Q: What does PBEsol on r²SCAN+rVV10 geometries give for a zero-bias junction of FE Hf0.5Zr0.5O2(001) (Pca2_1) with Ti-terminated TiN(111) on both sides (8 cation planes thick, ordered alloy, rock-salt TiN strained to fit the film, abrupt single-domain model, polarization counted from cubic fluorite, with Nb in place of all the outermost cations and 1/2 O added for each outermost cation at its top interface, at the bottom electrode) (remark: the same calculation in r2SCAN+rVV10 missed its lab check; includes any change in the interface's bonding)?
A: The ferroelectric modulation of the electron barrier height (polarisation away from minus towards the electrode) is 0.55 eV.

Q: What does LDA on r²SCAN+rVV10 geometries give for the W/o-HfO2/W stack in short circuit ((001)-oriented Pca2_1 film, (110)-oriented metal) (8 cation planes thick, bcc W strained to fit the film, abrupt single-domain model, polarization counted from cubic fluorite, with 1/2 O removed for each outermost cation at its top interface, at the top electrode) (remark: the same calculation in r2SCAN+rVV10 missed its lab check; includes any change in the interface's bonding)?
A: The ferroelectric modulation of the electron barrier height (polarisation away from minus towards the electrode) is 0.31 eV.

Q: What does r²SCAN+rVV10 give for a shorted capacitor of wurtzite Al0.67Sc0.33N (0001) between Mo(110) electrodes (8 cation planes thick, ordered alloy with zigzag chains of the rarer cation, bcc Mo strained to fit the film, abrupt single-domain model, with 1/3 N removed for each outermost cation at its top interface, at the top electrode) (remark: this method missed its lab check; includes any change in the interface's bonding)?
A: The ferroelectric modulation of the electron barrier height (polarisation away from minus towards the electrode) is -0.19 eV and the effective charge-screening length l_eff is -0.008 Å.